Calculated properties

crystal, system, functional, remark, result
hydroxylated α-quartz SiO2(0001) (9.7 geminal silanols/nm²), "etch step (*O)SiF3 + ClF3(g) → *OClF2 + SiF4(g) (ClF3 breaking the last Si-O back bond; once the site has reacted with 1 HF), 1.44 nm² supercell", transition-state theory on rev-vdW-DF2//r²SCAN+rVV10, r2SCAN+rVV10 missed its lab check on barriers; a lower path may exist, log10(r/s⁻¹) for barrier crossing per vacant site from the gas at 1 Torr and 25 °C -14.3; log10(r/s⁻¹) for barrier crossing per vacant site from the gas at 1 Torr and 250 °C -8.4; log10(r/s⁻¹) for barrier crossing per vacant site from the gas at 1 Torr and 600 °C -5.0; log₁₀ of the surface reaction rate constant k (s⁻¹) from the adsorbed state at 25 °C -10.4; log₁₀ of the surface reaction rate constant k (s⁻¹) from the adsorbed state at 250 °C -1.5; log₁₀ of the surface reaction rate constant k (s⁻¹) from the adsorbed state at 600 °C 3.2
unpassivated Si(111)-2×2 with adatoms and rest atoms, "etch step CCl4(g) → CCl3 (on 1 Si) + Cl (on 1 Si) (CCl4 breaking its C-Cl bond), surface unit cell of 1.54 nm²", transition-state theory on HSE06-D3(BJ)//r²SCAN+rVV10, not checked against measurements, "log10(rate/s⁻¹) per free site, from the gas at 1 Torr and 250 °C 4.1; log10(rate/s⁻¹) per free site, from the gas at 1 Torr and 600 °C 3.4; log10 k (k in s⁻¹) at 25 °C, starting from the adsorbed state 5.4; log10 k (k in s⁻¹) at 250 °C, starting from the adsorbed state 8.4; log10 k (k in s⁻¹) at 600 °C, starting from the adsorbed state 10.1"
hydrogen-passivated Ge(100)-2×1 surface with one hydrogen atom on each dimer atom, "etch step (*Ge)2(*GeH)GeCl + HCl(g) → (*Ge)(*GeH)GeCl2 + *GeH (HCl breaking the Ge-Ge back bond), 1.28 nm² supercell", transition-state theory on HSE06-D3(BJ)//r²SCAN+rVV10 with a ωB97M-V cluster correction, r2SCAN+rVV10 missed its lab check on barriers, log10(r/s⁻¹) for barrier crossing per vacant site from the gas at 1 Torr and 25 °C -21.4; log10(r/s⁻¹) for barrier crossing per vacant site from the gas at 1 Torr and 250 °C -11.0; log10(r/s⁻¹) for barrier crossing per vacant site from the gas at 1 Torr and 600 °C -5.3; log₁₀ of the surface reaction rate constant k (s⁻¹) from the adsorbed state at 25 °C -16.1; log₁₀ of the surface reaction rate constant k (s⁻¹) from the adsorbed state at 250 °C -3.9; log₁₀ of the surface reaction rate constant k (s⁻¹) from the adsorbed state at 600 °C 2.6